Computed values

When a Ru_Si center in Ru₂Si in Pnma is calculated with RPBE + dilute-defect thermodynamics (remark: not checked against measurements), the effective energy of formation of the defect at low temperature, stoichiometric crystal is 0.98 eV.

When Al on Mo's site in Al5Mo in R-3c is calculated with RPBE + dilute-defect thermodynamics (remark: not checked against measurements), the effective energy of formation of the defect at low temperature, stoichiometric crystal is 0.81 eV.

We ran RPBE + dilute-defect thermodynamics on an Alᵢ center in vanadium trialuminide in I4/mmm (D0₂₂ phase) (remark: not checked against measurements; a host atom left its site as it relaxed; may not be converged with the cell's size) and found that its effective energy of formation of the defect at low temperature, stoichiometric crystal is 4.74 eV.

We ran PBEsol + dilute-defect thermodynamics on a v_Al center in Pt₂Al₃ in P3̄m1 (Al site, Wyckoff position 2d) (remark: not checked against measurements) and found that its effective energy of formation of the defect at low temperature, stoichiometric crystal is 2.19 eV.

We ran r²SCAN + dilute-defect thermodynamics on a v_Al center in Cu₂Al₃ in P3̄m1 (Al 1a site) (remark: not checked against measurements) and found that its effective energy of formation of the defect at low temperature, stoichiometric crystal is 0.57 eV.

When a Ru_Si center in ruthenium monosilicide in Pm3̄m is calculated with RPBE + dilute-defect thermodynamics (remark: not checked against measurements), the effective energy of formation of the defect at low temperature, stoichiometric crystal is 4.17 eV.

When a Lu_Si center in lutetium monosilicide in Cmcm is calculated with RPBE + dilute-defect thermodynamics (remark: not checked against measurements), the effective energy of formation of the defect at low temperature, stoichiometric crystal is 4.34 eV.

We ran r²SCAN + dilute-defect thermodynamics on a Ru_Al center in ruthenium aluminide in Pm3̄m (remark: not checked against measurements) and found that its effective energy of formation of the defect at low temperature, stoichiometric crystal is 0.95 eV.

We ran r²SCAN + dilute-defect thermodynamics on an Al_Pd center in Pd₂Al₃ in P3̄m1 (remark: not checked against measurements) and found that its effective energy of formation of the defect at low temperature, stoichiometric crystal is 0.66 eV.

We ran PBEsol + dilute-defect thermodynamics on Al vacancy in Al2Ti in Cmmm (the 2d Al site, with the a axis shorter than b) (remark: not checked against measurements) and found that its effective energy of formation of the defect at low temperature, stoichiometric crystal is 1.76 eV.

When an Alᵢ center in HfAl in Cmcm is calculated with PBEsol + dilute-defect thermodynamics (remark: not checked against measurements), the effective energy of formation of the defect at low temperature, stoichiometric crystal is 3.12 eV.

We ran PBEsol + dilute-defect thermodynamics on a v_Pt center in platinum dialuminide in Fm3̄m (remark: not checked against measurements) and found that its effective energy of formation of the defect at low temperature, stoichiometric crystal is 1.64 eV.

When a Ni_Si center in nickel monosilicide in Pnma is calculated with PBEsol + dilute-defect thermodynamics (remark: not checked against measurements), the effective energy of formation of the defect at low temperature, stoichiometric crystal is 1.67 eV.

We ran PBEsol + dilute-defect thermodynamics on an Alᵢ center in zirconium trialuminide in I4/mmm (D0₂₃ structure) (remark: not checked against measurements; a host atom left its site as it relaxed) and found that its effective energy of formation of the defect at low temperature, stoichiometric crystal is 2.36 eV.

We ran r²SCAN + dilute-defect thermodynamics on a v_Al center in Ru₂Al₃ in I4/mmm (Al 4e site) (remark: not checked against measurements) and found that its effective energy of formation of the defect at low temperature, stoichiometric crystal is 2.38 eV.

We ran PBEsol + dilute-defect thermodynamics on a v_Lu center in Al₂Lu in Fd3̄m (remark: not checked against measurements) and found that its effective energy of formation of the defect at low temperature, stoichiometric crystal is 2.01 eV.

When Pd on Si's site in Pd2Si in P-62m (the 2c Si site) is calculated with RPBE + dilute-defect thermodynamics (remark: not checked against measurements; the crystal distorts easily, so it may depend on the cell; a host atom left its site as it relaxed; may depend on the cell's size), the effective energy of formation of the defect at low temperature, stoichiometric crystal is 1.20 eV.

We ran r²SCAN + dilute-defect thermodynamics on a Re_Al center in Al₆Re in Cmcm (Al(8g) site) (remark: not checked against measurements) and found that its effective energy of formation of the defect at low temperature, stoichiometric crystal is 3.01 eV.

When Al on Cu's site in CuAl in C2/m (the 2a Cu site, cell with β = 125°) is calculated with PBEsol + dilute-defect thermodynamics (remark: not checked against measurements), the effective energy of formation of the defect at low temperature, stoichiometric crystal is 0.51 eV.

We ran PBEsol + dilute-defect thermodynamics on a v_Re center in Re₂Al in I4/mmm (remark: not checked against measurements) and found that its effective energy of formation of the defect at low temperature, stoichiometric crystal is 2.74 eV.

When Al on Ta's site in Al3Ta in I4/mmm (D022 structure) is calculated with RPBE + dilute-defect thermodynamics (remark: not checked against measurements), the effective energy of formation of the defect at low temperature, stoichiometric crystal is 2.12 eV.

When a v_Ti center in pentatitanium trisilicide in P6₃/mcm (Ti site, Wyckoff position 4d) is calculated with r²SCAN + dilute-defect thermodynamics (remark: not checked against measurements; its electronic state is unsure), the effective energy of formation of the defect at low temperature, stoichiometric crystal is 2.71 eV.

When interstitial Os in OsSi in Pm-3m is calculated with RPBE + dilute-defect thermodynamics (remark: not checked against measurements; a host atom left its site as it relaxed; may not be converged with the cell's size), the effective energy of formation of the defect at low temperature, stoichiometric crystal is 8.45 eV.

We ran PBEsol + dilute-defect thermodynamics on Al vacancy in Al5W in P6322 (the 2b Al site) (remark: not checked against measurements) and found that its effective energy of formation of the defect at low temperature, stoichiometric crystal is 1.76 eV.